Simulation summary

- trigonal PdNa2Br6 [P-31m]: rev-vdW-DF2 formation energy -0.74 eV/atom
- tetragonal Bi2DyO4Br [P4/mmm]: r2SCAN meta-GGA formation energy -2.18 eV/atom
- tetragonal Na2CsBP2 [I4/mmm]: rev-vdW-DF2 formation energy -0.43 eV/atom
- orthorhombic ScPbNaS3 [Imm2]: r2SCAN meta-GGA formation energy -1.50 eV/atom
- rhombohedral Ba3As2O8 [R-3m]: r2SCAN meta-GGA formation energy -2.52 eV/atom; vs observed: formation enthalpy -3421.7 kJ/mol, or -2.728 eV/atom (298.15 K)
- orthorhombic GaNaSeS [Ima2]: r²SCAN+rVV10 formation energy -1.04 eV/atom
- rhombohedral Hg4Ca3Po [R-3m]: DFT (PBEsol) formation energy -0.72 eV/atom
- KPb3SbTe5 [C2/m]: r²SCAN+rVV10 formation energy -0.53 eV/atom
- trigonal SnAsI [P3m1]: r²SCAN+rVV10 formation energy -0.19 eV/atom
- rhombohedral YLaCF [R-3m]: r2SCAN meta-GGA formation energy -1.74 eV/atom
- rhombohedral Sb4Te2Se [R-3m]: r²SCAN+rVV10 formation energy -0.13 eV/atom
- monoclinic CuLaTeS [P21/c]: r²SCAN+rVV10 formation energy -1.52 eV/atom
- rhombohedral Al4MgO7 [R-3]: r²SCAN+rVV10 formation energy -3.08 eV/atom
- hexagonal Tc3Cs2Ge3 [P-6m2]: r²SCAN+rVV10 formation energy -0.09 eV/atom
- BaHg2CdZn [P4/nmm]: r2SCAN meta-GGA formation energy -0.37 eV/atom
- monoclinic GeIr2Se2S [Pc]: r²SCAN+rVV10 formation energy -0.51 eV/atom